With harmonic transition-state theory on RPBE//rev-vdW-DF2, we obtain for the reaction CH3CH2CH3* → CH3CH2CH2* + H* on Al-terminated Ni2Al3(10-11) (remark: the reactant is unbound in this method, so this means little) a log10 of the forward rate constant in s⁻¹ (200 °C) of 0.5, a log10 of the forward rate constant in s⁻¹ (300 °C) of 2.5 and a log10 of the forward rate constant in s⁻¹ (400 °C) of 3.8.